At the HSE level, the (11-20) surface of Nb2CN [P63/mmc] (7.8 Å film) shows an electronic density of states near the Fermi level (within about 0.2 eV) of 0.402 states/eV per atom. At the r²SCAN level, Ce1 Se3 Yb1 [Cmcm, no. 63] shows an electronic density of states near the Fermi level (within about 0.2 eV) of 1.933 states/eV per atom. According to rev-vdW-DF2, a (100) film of V2WSi2 (about 10 Å thick (on the ordered crystal's own axes)) has an electronic density of states near the Fermi level (within about 0.2 eV) of 0.747 states/eV per atom. At the TM level, Cu1 Ge1 Sr1 [P-6m2, no. 187] shows an electronic density of states near the Fermi level (within about 0.2 eV) of 0.585 states/eV per atom and a Fermi velocity averaged over the Fermi surface of 5.026 10⁵ m/s.